We ran SevenNet-0+D3(BJ) (machine-learned potential) on ScNbO4 (space group F-43m) (on the lattice of AlNbO4) and found that its lowest Γ-point phonon frequency excluding acoustic modes (imaginary reported as negative) is -265.3 cm-1.